Calculated properties

When MnFe5Ge3 [P-31m] is calculated with r2SCAN meta-GGA, the ρλ product along the least favorable axis is 18.1 ×10⁻¹⁶ Ω m² and the spin polarisation of the current is 20 %.
When Sc4ZrNi [P4/mmm] is calculated with r2SCAN meta-GGA, the ρλ product along the least favorable axis is 15.7 ×10⁻¹⁶ Ω m².